SrPdCuSb₂ (P4/nmm) by DFT-r2SCAN => width of hyperbolic range 0.00 eV, mean interband ε2 from 800 to 2500 nm 25
Ag₄ZnAl₇ (P3̄m1) by DFT-r2SCAN => electrons per atom (filled shells, Ag 4d) 9.8, band centre from the Fermi level (filled shells, Ag 4d) -5.85 eV, electrons per atom (filled shells, Zn 3d) 9.9, band centre from the Fermi level (filled shells, Zn 3d) -7.86 eV, electrons per atom (filled shells, Al 3p) 2.3, band centre from the Fermi level (filled shells, Al 3p) -4.22 eV